Simulation summary

With HSE06 hybrid DFT, we obtain for Ca3BN3 (space group #123) a magnetization M of 0.00 Bohr magnetons per atom.
With r2SCAN meta-GGA, we obtain for YB4 (space group P4/mbm) a magnetization M of 0.00 Bohr magnetons per atom.
With r2SCAN meta-GGA, we obtain for Bi7Pt6Gd7 (space group #146) a magnetization M of 0.35 Bohr magnetons per atom.
Calculations on FeLiO2 (space group #26) with r²SCAN+U yield a magnetization M of 0.00 Bohr magnetons per atom.
Calculations on NiLuSi (space group #189) with r2SCAN meta-GGA yield a magnetization M of 0.00 Bohr magnetons per atom.
Calculations on Pt7NiHo2 (space group #123) with r2SCAN meta-GGA (remark: 4f moments left out; the magnetic order is undecided) yield a magnetization M of 0.00 Bohr magnetons per atom.
Calculations on AuNa2KO2 (space group #58) with DFT (PBE) yield a magnetization M of 0.00 Bohr magnetons per atom.
Calculations on LuTaO4 (space group P21212) with HSE06 hybrid DFT yield a magnetization M of 0.00 Bohr magnetons per atom.
Calculations on Pt4NaAs2 (space group #38) with r2SCAN meta-GGA yield a magnetization M of 0.00 Bohr magnetons per atom.
Calculations on Rb2Pb2S3 (space group I213) with DFT (PBEsol) yield a magnetization M of 0.00 Bohr magnetons per atom.
Calculations on FeLi2O2 (space group #71) with r2SCAN meta-GGA yield a magnetization M of 0.00 Bohr magnetons per atom.
With r2SCAN meta-GGA, we obtain for Rh3Gd2Si5 (space group #72) a magnetization M of 0.00 Bohr magnetons per atom.
Calculations on VPdBr4 (space group #10) with r2SCAN meta-GGA (remark: the magnetic order is undecided) yield a magnetization M of 0.17 Bohr magnetons per atom.
Calculations on BiZr (space group #63) with DFT (PBE) yield a magnetization M of 0.00 Bohr magnetons per atom.
With r²SCAN+rVV10, we obtain for GdKO2 (space group #166) a magnetization M of 0.00 Bohr magnetons per atom.
With r2SCAN meta-GGA, we obtain for Hf2NiP (space group P21/m) a magnetization M of 0.00 Bohr magnetons per atom.
Calculations on FeF3 (space group #155) with r2SCAN meta-GGA yield a magnetization M of 0.00 Bohr magnetons per atom.
With HSE06 hybrid DFT, we obtain for barite-type BaSeO4 a magnetization M of 0.00 Bohr magnetons per atom.
With r²SCAN+rVV10, we obtain for VPS3 (space group #162) a magnetization M of 0.00 Bohr magnetons per atom.
With DFT (PBE), we obtain for Sn2Pt13Ir2Hf3 (space group #10) a magnetization M of 0.00 Bohr magnetons per atom.
Calculations on HfOClF (space group #131) with r2SCAN meta-GGA yield a magnetization M of 0.00 Bohr magnetons per atom.
With r2SCAN meta-GGA, we obtain for VLu2O5 (space group #12) a magnetization M of 0.00 Bohr magnetons per atom.
With r2SCAN meta-GGA, we obtain for TaMn2NiO6 (space group #1) (remark: the magnetic order is undecided) a magnetization M of 0.00 Bohr magnetons per atom.
Calculations on AlAg2Li (space group #225) with DFT (PBE) yield a magnetization M of 0.00 Bohr magnetons per atom.